Calculated properties

We ran DFT (r2SCAN) on the recoil ejection of F from the surface of Si(100)-(2×1), with one Cl on each dimer atom, then modified (Cl replaced by F: 6.8 per nm²) (kick along the outward normal to the F atom, which has 1 F-Si bond to the surface and is outermost, 1.18 nm² cell at 0 K) (remark: Bader's method divides the host's own bonds unreliably) and found that its mean Bader charge of the Si bonded to it (before the kick) is 0.82 e.